Simulation summary

Compound & Case & Method & Remark & log10 kb (s⁻¹ per site, unit coverages) at 300 °C \\
\hline
the reaction H2O2* → 2 OH* on Mo(110) precovered with 1.8 CH2CHCHCH2 per nm² & 1.12 nm² cell & harmonic transition-state theory on r²SCAN+rVV10//rev-vdW-DF2 & the same calculation in rev-vdW-DF2 missed its lab check on clean surfaces' barriers; the layer has a lower arrangement that the search missed; a lower path, on which other bonds change too, may exist; no saddle, as the path falls straight to the products; may be too fast, as any rise to the separated fragments isn't counted; a reactant or product has no intact minimum & -35.6 \\